DFT results

DFT-r2SCAN run on HfTaFe4 (F-43m), neutral Hf vacancy, 24-atom cell finished: mean outward NN displacement Δr around the defect = -0.061 Å, maximum change in position of a host atom = 0.202 Å
r2SCAN+D3(BJ) run on intermetallic TiNb₂Mo₃(010) slab (Amm2), 9.1 Å film finished: vacuum work function = 4.6 eV
HISS+SOC run on NbTa₂Ti₃GeSi₂ (Amm2) finished: atomic volume = 16 Å^3/atom
rev-vdW-DF2 run on 6R-TaS₂, Se_Ta center (site 2 of 2), 1 in 8 finished: ΔE_sub = 4.6 eV
DFT-r2SCAN run on intermetallic TiMnAl₂(110) slab (P4/mmm), 7.8 Å film finished: magnetization M = 1.1 μB/atom
DFT-PBEsol run on Zn₃Hg₃Se₂Te₄ (Cm), v_Hg (q = 0) center (site 2 of 3), 36-atom cell, from the pure elements finished: ΔEf = 0.9 eV
DFT-r2SCAN run on intermetallic Ti₈Ir₂Ga(110) slab (C2/m), 12.3 Å film finished: avg. NN distance rNN = 2.583 Å, distance between the top and bottom atomic planes of the slab = 11.93 Å, min. internuclear distance = 2.408 Å
AM05 run on AgAu₃Sn₄Sb₄ (silver gold tin antimonide) (P4̄3m) finished: bulk modulus B = 73 GPa
DFT-PBEsol run on intermetallic BaSr₃Pd (Pm3̄m) finished: Poisson's ratio (Voigt–Reuss–Hill average) = 0.270
DFT-r2SCAN run on ordered PbS₀.₅Se₀.₅(100) slab (Pmn2₁), 6.4 Å film finished: ionization potential (IP) = 4.7 eV
DFT-HSE06 run on Sn₂Pb₃Se₂Te₃(112̄0) slab (R3m), 6.6 Å film finished: ionization potential (IP) = 4.7 eV
TM run on Ag₂CdSnS₄ (silver cadmium tin sulfide) (I4̄2m), As_S center, 1 in 16 (remark: doubtful: it includes the strain energy of another functional's geometry) finished: ΔE_sub = 1.5 eV
PET-OMat-S (machine-learned potential) run on PbGe2Se3 (Cmcm) (remark: doubtful: the cell and its end members may not have kept one structure) finished: enthalpy of mixing ΔH_mix from the P63/mmc end members PbSe and GeSe = 25.40 meV per atom
DFT-PBEsol run on intermetallic Zr₂CrZn (P4/mmm) finished: second-order elastic constant C13 = 99.29 GPa, second-order elastic constant C33 = 156.8 GPa, second-order elastic constant C44 = 20.89 GPa, Poisson's ratio (Voigt–Reuss–Hill average) = 0.382, speed of sound (longitudinal, polycrystalline) = 4.860 km s⁻¹, transverse elastic wave velocity in the polycrystal = 2.125 km s⁻¹
DFT-PBEsol run on intermetallic LaLuNi₂Sn (Cmmm) finished: theoretical energy band gap = 0.0 eV
r2SCAN+rVV10 run on α-Ga₂O₃, Cu_Ga center, 1 in 16 finished: net μ_spin per cell = 2 μB, largest local spin magnetic moment μ_spin = 1.031 μB
DFT-PBEsol run on Hf₄MoGe₃ (hafnium molybdenum germanide) (C2/c), Si_Ge center (next to 2 Ge and 8 Hf), 1 in 12 finished: density of states within about 0.4 eV of the Fermi energy = 0.548 states/eV per atom
DFT-PBEsol run on ordered Sn₀.₄Ge₀.₆S₀.₄Se₀.₆ (Cm), v_Sn (q = 0) center (next to 2 S and 4 Se), 50-atom cell finished: mean outward NN displacement Δr around the defect = 0.016 Å, maximum change in position of a host atom = 0.222 Å
optB86b-vdW run on intermetallic IrRh₆Co₇ (P3m1) finished: formation energy = 0.1 eV per atom
r2SCAN+rVV10 run on La2Pd3NiGa2 (P3m1), neutral Ni-on-Ga antisite (next to 3 Ni and 3 Pd), 32-atom cell finished: density of states within about 0.4 eV of the Fermi energy = 0.548 states/eV per atom
DFT-r2SCAN run on Cu₃Sc₃SiGe₂(101̄0) slab (P6̄2m), 16.7 Å film finished: avg. NN distance rNN = 2.570 Å, distance between the top and bottom atomic planes of the slab = 15.74 Å, min. internuclear distance = 2.437 Å
HSE06+D3(BJ) run on ZnSiN₂ (R3m), Siᵢ (q = 0) center, 28-atom cell finished: theoretical width of the largest electronic gap close to EF = 2.284 eV, theoretical E_LUMO − E_HOMO = 2.284 eV
DFT-r2SCAN run on InGa₅AlAs₇ (indium gallium aluminum arsenide) (R3m), v_As (q = 0) center (site 7 of 7), 42-atom cell finished: mean outward NN displacement Δr around the defect = -0.233 Å, maximum change in position of a host atom = 0.495 Å
DFT-r2SCAN run on SrAuP (strontium gold phosphide) (I4̄m2), (100) surface, 4.3 Å film finished: avg. NN distance rNN = 2.585 Å, distance between the top and bottom atomic planes of the slab = 3.480 Å, min. internuclear distance = 2.272 Å
r2SCAN+SOC run on Ni₃InSnS₂ (nickel indium tin sulfide) (R3̄m), Zn_In center, 1 in 4 finished: density of states within about 0.4 eV of the Fermi energy = 0.432 states/eV per atom
HSE06+D3(BJ) run on Mo₃NbS₄Se₄ (Cm), isolated sheet, 2 layers finished: density of states within about 0.2 eV of the Fermi energy = 0.208 states/eV per atom
MS-B86bl run on TiPdAl (P63/mmc), (10-10) surface, 7.7 Å film finished: vacuum work function = 4.7 eV
PET-OMat-S (machine-learned potential) run on Hf₂Ti₃MoSi₄ (hafnium titanium molybdenum silicide) (Pm) finished: atomic volume = 16 Å^3/atom
MACE-MPA-0 (machine-learned potential) run on Cu₅AgO₂ (copper silver oxide) (Cm) finished: VRH shear modulus G = 20.95 GPa, aggregate Young's modulus Y (VRH) = 58.57 GPa, Γ-point frequency of the computational cell's topmost phonon branch = 485.9 1/cm, Poisson's ratio (Voigt–Reuss–Hill average) = 0.398, speed of sound (longitudinal, polycrystalline) = 4.013 km s⁻¹, transverse elastic wave velocity in the polycrystal = 1.654 km s⁻¹
DFT-PBEsol run on intermetallic TaPd₂ (Immm), Cr_Pd center, 1 in 18 finished: density of states within about 0.4 eV of the Fermi energy = 0.637 states/eV per atom, near-EF spin polarization = -3.48 %, net μ_spin per cell = 3.232 μB, largest local spin magnetic moment μ_spin = 2.804 μB
PBEsol+D3(BJ) run on benitoite-type BaSi₄O₉, Sb_Si center (6-fold site), 1 in 8 finished: net μ_spin per cell = 0.985 μB, largest local spin magnetic moment μ_spin = 0.274 μB
MS-PBEl run on Hf₃C₂ (hafnium carbide) (R3̄m), (112̄0) surface, 9.8 Å film (remark: doubtful: it includes the strain energy of another functional's geometry) finished: surface energy σ = 2.9 J/m^2